DFT results

Calculations on Cu$_3$AgMo$_2$Ni$_2$ (space group P4mm, tetragonal) (at the lattice parameters of Ti$_2$Mo$_2$AgCu$_3$) with LDA yield an average DOS within approximately ±0.2 eV of the Fermi level of 1.081 states/eV per atom. With PBEsol+SOC, we obtain for In$_2$Cu$_2$PtCoZr$_2$ (space group P-4m2, tetragonal) (at the lattice parameters of Zr$_2$CoPtCu$_2$Al$_2$) an average DOS within approximately ±0.2 eV of the Fermi level of 0.648 states/eV per atom. Calculations on NiNa$_2$H$_4$ (space group I4/mmm, tetragonal) with LDA yield an average DOS within approximately ±0.2 eV of the Fermi level of 0.143 states/eV per atom. With PBEsol, we obtain for anti-CdCl2-type Y$_2$C (+1.5% biaxial strain in (10-10), no Poisson relaxation) an average DOS within approximately ±0.2 eV of the Fermi level of 0.940 states/eV per atom, a Fermi-surface average of v$_F$ of 2.281 10⁵ m/s, a strain energy of 4.276 meV/atom and a mean in-plane stress (negative in compression) of 2.014 GPa. Calculations on Ag$_2$Mn$_3$ (space group I4/mmm, tetragonal) with WC yield an average DOS within approximately ±0.2 eV of the Fermi level of 0.905 states/eV per atom, a spin polarization ratio near the Fermi energy of -43.48 % and a largest local spin magnetic moment μ$_{spin}$ of 3.639 Bohr magnetons. Calculations on AlZr$_4$SiC$_2$ (space group P-6m2, hexagonal) (at the lattice parameters of Zr$_4$GaSiC$_2$) with r2SCAN yield an average DOS within approximately ±0.2 eV of the Fermi level of 0.368 states/eV per atom. Calculations on rock-salt CdTe (space group Fm-3m, cubic) with PBEsol yield an average DOS within approximately ±0.2 eV of the Fermi level of 0.470 states/eV per atom and a Fermi-surface average of v$_F$ of 5.902 10⁵ m/s. Calculations on Sn$_2$InNi$_4$Sb (space group I4/mmm, tetragonal) with SOGGA11 yield an average DOS within approximately ±0.2 eV of the Fermi level of 0.713 states/eV per atom. With rev-vdW-DF2, we obtain for Sb2Ga2SSe5 (space group P-3m1) (+1% uniaxial strain along [11-20]) an average DOS within approximately ±0.2 eV of the Fermi level of 0.182 states/eV per atom, a strain energy of 0.522 meV/atom and a uniaxial stress σ (positive in tension) of 0.709 GPa. Calculations on Ti5Ge2Si3 (space group P2/m) with PBEsol yield an average DOS within approximately ±0.2 eV of the Fermi level of 0.556 states/eV per atom. Calculations on Ga$_2$Pt$_3$ (space group P-3m1, trigonal) with WC yield an average DOS within approximately ±0.2 eV of the Fermi level of 0.439 states/eV per atom. Calculations on Al$_2$WTi$_2$ (space group C2/m, monoclinic) (-1.2% equibiaxial strain in (001)) with HSEsol yield an average DOS within approximately ±0.2 eV of the Fermi level of 0.449 states/eV per atom, a strain energy of 4.366 meV/atom and a mean in-plane stress (negative in compression) of -3.981 GPa.